Computed values

At the OFR2 level, NbNi2Al (P4/mmm, No. 123) (with the lattice vectors of NbPd2Al) shows a D(E) averaged from about 0.2 eV below to about 0.2 eV above EF of 0.875 states/eV per atom and a ⟨vF⟩ of 3.621 10⁵ m/s. At the PBEsol+D3(BJ) level, In4Bi (P-3m1) shows a theoretical bandgap energy of 0.0 eV. According to SCAN, Li4Zn3 (P6/mmm, No. 191) (remark: doubtful: it includes the strain energy of another functional's geometry) has an energy relative to the I4/mmm phase of -71.92 meV atom⁻¹. At the LAK level, Sc6As4SeS (C2, No. 5) shows a D(E) averaged from about 0.4 eV below to about 0.4 eV above EF of 0.322 states/eV per atom. At the GW (G0W0@HSE06) level, PtC2O4 (P2_1/c, No. 14) shows a theoretical minimum direct band gap of 4.242 eV and a median optical transition energy E_med of 10.88 eV. At the vdW-DF2 level, TiWCo6 (Fm-3m) shows a compression modulus of 212 GPa. At the PET-OMat-S+D3(BJ) (machine-learned potential) level, R-niobium pentoxide (+2.4% [001] uniaxial strain) shows an energy difference ΔE with respect to the unstrained lattice of 4.130 meV atom⁻¹ and a uniaxial stress (tension positive) of 3.527 GPa. At the r²SCAN level, Mn2Pt3Ni3 (P1) shows a magnetization M of 0.0 μB/atom. At the rev-vdW-DF2 level, PtNb2S6 (C2/m, No. 12) (external pressure of 1.5 GPa) shows a D(E) averaged from about 0.2 eV below to about 0.2 eV above EF of 0.159 states/eV per atom. According to HLE17, CrIr2Sn (Fm-3m, No. 225) has a D(E) averaged from about 0.2 eV below to about 0.2 eV above EF of 0.639 states/eV per atom, a ⟨vF⟩ of 2.765 10⁵ m/s, a spin polarisation in the vicinity of the Fermi level of 75.38 % and a maximum local spin moment of 3.779 μ_B. According to rev-vdW-DF2, Y2SSe2 (R3m, No. 160) (with the lattice vectors of Bi2SSe2) has a theoretical bandgap energy of 2.0 eV. At the SevenNet-l3i5 (machine-learned potential) level, Rb2AgCrI6 (P-3m1, No. 164) shows a mean atomic volume of 43 A^3/atom. At the r2SCAN+D3(BJ) level, In4S2Se3Te (Pm, No. 6) (remark: doubtful: the gap is so narrow that the bands may be inverted) shows a conduction-band effective mass of 0.31 m₀. According to r2SCAN+D3(BJ), C7Cl5N (Pc, No. 7) has a mean atomic volume of 18 A^3/atom. According to HSE06+D3(BJ), ZrSnS4 (C2/m, No. 12) (with the lattice vectors of ZrTiS4) has a theoretical bandgap energy of 0.8 eV. At the MACE-MPA-0 (machine-learned potential) level, MgCd3Te4 (P2_1/m, No. 11) shows a mean atomic volume of 29 A^3/atom. At the DFT-LDA level, ZrVN2 (P3m1, No. 156) shows a D(E) averaged from about 0.4 eV below to about 0.4 eV above EF of 0.615 states/eV per atom. According to GGA-PBEsol, Ni2AlB2 (Cmmm, No. 65) has a formation energy per atom of -0.3 eV per atom. At the TASK level, VRh2Ga (I4/mmm, No. 139) shows a theoretical bandgap energy of 0.0 eV. According to r2SCAN+SOC, RuPt4Ni3 (I4/mmm, No. 139) has a D(E) averaged from about 0.2 eV below to about 0.2 eV above EF of 1.226 states/eV per atom, a maximum local spin moment of 1.140 μ_B and a magnitude of the largest atomic orbital magnetic moment of 0.062 μ_B. According to BEEF-vdW, CdSn4S2Te3 (I4/mmm, No. 139) (remark: doubtful: it includes the strain energy of another functional's geometry) has a formation energy per atom of -0.3 eV per atom. At the MACE-MPA-0 (machine-learned potential) level, Co6In5Al (Cmmm, No. 65) shows a mean atomic volume of 15 A^3/atom. At the HSE level, NaAlSTe (I2_12_12_1, No. 24) shows a theoretical minimum direct band gap of 3.575 eV. At the r²SCAN level, Ba2Au2Sn (C2/c, No. 15) shows an a-axis lattice constant of 11.14 angstrom, a b of 6.257 angstrom, a c-axis lattice parameter of 9.024 angstrom, a D_calc of 8.641 g cm⁻³, an average nearest-neighbor distance of 3.061 angstrom and a conventional-cell β of 105.9 deg.